Simulation summary

Within HSE, the carbon interstitial in beta-gallium sesquioxide in C2/m (charge state +4) (remark: rough, as a distortion around the defect is nearly unstable) is found to have an on-site IFC of C (softest axis) of 22.6 eV/Å², a middle eigenvalue of the on-site force-constant matrix of C of 63.2 eV/Å² and an on-site force constant of C along the stiffest direction of 85.7 eV/Å².